First-principles data

Q: What does r2SCAN+U give for Co2 F2 O3 Te1 (Pnma)?
A: The calculated Eg (direct) is 3.59 eV and the calculated SOC-corrected band gap is 3.46 eV.

Q: What does DFT-HSE06 give for Cu2HgTiTe4 (P-42m)?
A: The calculated Eg (direct) is 1.54 eV.

Q: What does DFT-HSE06 give for Rb2BiTaO6 (Fm-3m)?
A: The calculated Eg (direct) is 2.00 eV, the calculated density is 7.91 g/cm^3 and the energy above the lowest-energy combination of other phases is 87 meV per atom.

Task: estimate the DFT-HSE06 result for ordered Zr0.25Ti0.75O2 (P2).
Answer: calculated Eg (direct) 4.40 eV, calculated SOC-corrected band gap 4.40 eV, calculated density 4.71 g/cm^3 and energy above the lowest-energy combination of other phases 42 meV per atom

Task: estimate the DFT-HSE06 result for Ge1 O3 Sn1 (R-3).
Answer: calculated Eg (direct) 4.14 eV, calculated density 4.90 g/cm^3 and energy above the lowest-energy combination of other phases -27 meV per atom

Task: estimate the DFT-HSE06 result for Bi2 Ca2 Te5 (P-3m1).
Answer: calculated Eg (direct) 1.31 eV

Q: What does DFT-HSE06 give for Be1 N2 W1 (P6_3mc)?
A: The calculated Eg (direct) is 2.02 eV.

Task: estimate the r2SCAN+U result for Cd1 Mn1 O3 (Pnma).
Answer: calculated Eg (direct) 0.63 eV and calculated SOC-corrected band gap 0.58 eV

Task: estimate the DFT-r2SCAN result for Al1 Be2 F7 (P312).
Answer: calculated Eg (direct) 9.17 eV

Q: What does DFT-HSE06 give for Ba3 Li2 O16 P4 Zr1 (P-1)?
A: The calculated Eg (direct) is 5.47 eV.

Q: What does DFT-HSE06 give for monoclinic lanthanum tantalate?
A: The calculated Eg (direct) is 5.24 eV, the calculated SOC-corrected band gap is 5.08 eV, the calculated density is 7.79 g/cm^3 and the energy above the lowest-energy combination of other phases is -54 meV per atom.

Task: estimate the DFT-HSE06 result for BaWO3F2 (Ama2).
Answer: calculated Eg (direct) 5.58 eV, calculated SOC-corrected band gap 5.37 eV, calculated density 5.74 g/cm^3 and energy above the lowest-energy combination of other phases 30 meV per atom

Task: estimate the DFT-r2SCAN result for Ba3Al4O9 (P-31c).
Answer: calculated Eg (direct) 3.63 eV

Q: What does DFT-HSE06 give for Al6 Fe8 Os1 Si9 (P-1)?
A: The calculated Eg (direct) is 1.03 eV.

Q: What does DFT-r2SCAN give for Al1 Ba2 Bi1 Se2 Te3 (Cmc2_1)?
A: The calculated Eg (direct) is 1.89 eV.

Q: What does DFT-HSE06 give for In2 Se3 Zn1 (R3m)?
A: The calculated Eg (direct) is 1.21 eV and the calculated SOC-corrected band gap is 1.15 eV.